Simulation summary

formula, symmetry, case, theory, remark, result
Ba3ZnO4, Amm2, -, MACE-MPA-0 (machine-learned potential), -, volume per atom 23.5 Å^3/atom
AgAlSe2O8, C2/m, -, PBEsol, without LO-TO splitting, top zone-centre optical mode 919 cm-1
Ir5Co, C2/m, spins parallel, rev-vdW-DF2, -, volume per atom 13.8 Å^3/atom
HfZrTi2N4, R3m, at 6 GPa, PBEsol, -, volume per atom 10.3 Å^3/atom
Sn2Hg2Se3Te, R3m, -, PBEsol, -, ΔE_f -0.19 eV/atom
CoPd, Pnma, -, PBEsol+DMFT, -, largest screened d-shell local moment in the paramagnetic phase 1.752 Bohr magnetons; largest unscreened (instantaneous) d-shell local moment 1.932 Bohr magnetons
Ir2PdSi2, P4/mbm, -, PET-OMat-S (machine-learned potential), without LO-TO splitting, top zone-centre optical mode 474 cm-1
Mg2Ga2S5, P-3m1, +2% biaxial strain in the (0001) plane, r2SCAN+D3(BJ), -, strain energy E_s 7.316 meV/atom; avg. in-plane stress (+ = tension) 2.943 GPa
CrNb2AlC3, R3m, -, PET-OMat-S (machine-learned potential), without LO-TO splitting, top zone-centre optical mode 713 cm-1
C4H4TlI3N2, P-1, -, LDA, -, calculated bandgap 1.76 eV
Na2UO4, Cmmm, -, revPBE0, -, calculated bandgap 4.87 eV
Cu4ZrSnTe6, Cm, -, r2SCAN, -, volume per atom 28.8 Å^3/atom